DFT results

With r²SCAN, we obtain for Ba3Ru2MnO9 in P6_3/mmc a net magnetic moment of 0.0 μB per atom. Calculations on In5GaPAs5 in P3m1 with r²SCAN yield a volume of 27 Å³ per atom. Calculations on Li2ZrTeO6 in R3 with revTPSS yield a mean electron effective mass of 0.81 electron masses. Calculations on InGaPAs in I2_12_12_1 (-0.5% uniaxial strain along [010]) with PBE (remark: doubtful: the gap is so narrow that the bands may be inverted) yield a mean electron effective mass of 0.02 electron masses. With PBEsol, we obtain for InGaSTe in Pmn2_1 (-1.5% uniaxial strain along [100]) a longest distance from Te to its first shell of neighbours of 2.680 Å and a mean transverse strain of 0.634 %. Calculations on Bi2FeAlO6 in R3 (+2.25% uniaxial strain along [0001], other dimensions held) with PBEsol (remark: not the ground state) yield a mean distance to the nearest neighbour of 1.993 Å, a shortest distance from O to its first shell of neighbours of 1.887 Å and a longest distance from O to its first shell of neighbours of 1.993 Å. Calculations on a 2D slab of magnesium diiodide with rSCAN yield a computed band gap of 4.3 eV. With optB88-vdW, we obtain for GeSi3O8 in C2 (-1.5% uniaxial strain along [010]) a volume of 14 Å³ per atom. Calculations on LiPbN in P4_2/mmc with PBE yield a formation energy of 0.2 eV per atom. With HSE06@PBE, we obtain for BiSbSeTe2 in P1 a computed band gap of 0.5 eV. With MACE-MPA-0 (machine-learned potential), we obtain for AuAg9InGe in Pm a volume of 18 Å³ per atom. With LDA, we obtain for galena (lead sulphide) in Fm-3m (+1.5% uniaxial strain along [001], other dimensions held) a lowest optical phonon at the zone centre (negative if imaginary) of 50.86 cm⁻¹. With HSE06@PBE, we obtain for K4ZnBiAs in R3m (-1% biaxial strain in the (10-10) plane) a computed band gap of 1.0 eV. Calculations on wurtzite InP in P63mc with GFN1-xTB (tight binding) yield a shear modulus (Hill average) of 25.76 GPa, a Young's modulus (Hill average) of 68.58 GPa, an elastic constant C11 of 103.8 GPa, an elastic constant C12 of 51.51 GPa, an elastic constant C13 of 43.18 GPa and an elastic constant C33 of 126.4 GPa. In the lab, InP (F-43m) shows a shear modulus of 34 GPa. In the lab, InP (zincblende, F-43m) shows a Young's modulus of 93.8 GPa (isotropic polycrystal average). With PET-OMAD-S (machine-learned potential), we obtain for In2GaAlN4 in Cm (+2.25% uniaxial strain along [100]) an energy relative to the unstrained cell of 3.976 meV/atom and a uniaxial stress, positive in tension of 4.350 GPa. With r²SCAN+D3(BJ), we obtain for Al2PAs in P3m1 a mean electron effective mass of 0.33 electron masses. Calculations on titanium(II) sulfide in P-6m2 with PW91 (remark: doubtful) yield a density of states within about 0.2 eV of the Fermi level of 0.205 states/eV per atom. Calculations on Si3CGe2 in Imm2 (+1.5% biaxial strain in the (001) plane) with SevenNet-l3i5 (machine-learned potential) (remark: doubtful: it relaxed to a cell whose proportions differ from the given one's by over 8%) yield a volume of 18 Å³ per atom. With PBEsol, we obtain for Ba2Hf2SiCl5 in Immm a density of states within about 0.2 eV of the Fermi level of 0.268 states/eV per atom. With PBE, we obtain for a 2D slab of SnGeSeTe a lattice constant a of 4.222 Å, a lattice constant b of 4.713 Å, a mean distance to the nearest neighbour of 2.719 Å and a height between the outermost atoms of 2.800 Å. Calculations on SnPb4SeTe4 in R3m with AM05 (remark: doubtful: it includes the strain energy of another functional's geometry) yield a formation energy of -0.4 eV per atom. Calculations on WVC2 in Pmm2 with PBEsol yield a lattice constant a of 2.759 Å, a lattice constant b of 2.854 Å, a lattice constant c of 4.932 Å, a density of 11.07 g/cm³ and a mean distance to the nearest neighbour of 2.137 Å. With r²SCAN, we obtain for a 2D slab of MoSSe (-3% biaxial strain in its plane) a mean distance to the nearest neighbour of 2.426 Å, a height between the outermost atoms of 3.425 Å, a shortest distance from Se to its first shell of neighbours of 2.509 Å and a longest distance from Se to its first shell of neighbours of 2.514 Å. With LDA, we obtain for Pd4GeSi3 in R3 (remark: doubtful: it includes the strain energy of another functional's geometry) a formation energy of -0.4 eV per atom.